Calculations on wurtz-kesterite Cu₂ZnSiS₄ (-1.5% (001) biaxial strain) with DFT (r2SCAN) yield a conduction-band effective mass of 0.27 m₀. With DFT (PBEsol), we obtain for Mg₂PtSn (space group Cmc2₁, #36) a cell volume per atom of 20 Å^3/atom. Calculations on B1 LiH with GW (G₀W₀@PBE) yield a calculated energy gap of 4.8 eV. With DFT (PBEsol), we obtain for Al₅BP₆ (space group C2/m, #12) a cell volume per atom of 16 Å^3/atom.